Calculated properties

We ran r2SCAN ΔSCF on r2SCAN+rVV10 geometries on a surface Co atom (bonded to 9 Co, and to Cl of the adsorbate; 0.1 Å above the adsorbate-free surface's top heavy atom; one of 4 alike) beside intact adsorbed ZrCl4 on bare Co(0001) slab (coverage 1.19 per nm²) (remark: its lab check passed, but had no case like this; its calibration, in a metal, may not carry over; about the mean of a spin-split line) and found that its Co 2p3/2 core-level binding energy relative to E_F (calibrated against one experimental peak) is 778.24 eV.